DFT results

vdW-DF2 gives Hf₂ReS₃Se₂Te in Cm, No. 8 (remark: doubtful: it includes the strain energy of another functional's geometry) an excess enthalpy over a mechanical mixture of Cm Hf₃S₃Se₂Te and Cm Re₃S₃Se₂Te of -45.97 meV atom⁻¹.